Computed values

decomposition of surface-bound CHCF<sub>2</sub> to surface-bound CCF<sub>2</sub> and hydrogen adatom on Ir(111)
functional: rev-vdW-DF2
carbon-hydrogen distance in the activated complex (bond being broken): 1.43 Å
magnitude of the TS imaginary frequency with the slab atoms held fixed: 699 cm^-1
net QTAIM charge on the adsorbate in the transition state: -0.42 e
ΔZPE‡ (forward): -0.12 eV

decomposition of surface-bound HCN to surface-bound CN and hydrogen adatom on Rh(111)
functional: rev-vdW-DF2
carbon-hydrogen distance in the activated complex (bond being broken): 1.44 Å
magnitude of the TS imaginary frequency with the slab atoms held fixed: 734 cm^-1
net QTAIM charge on the adsorbate in the transition state: -0.49 e
ΔZPE‡ (forward): -0.15 eV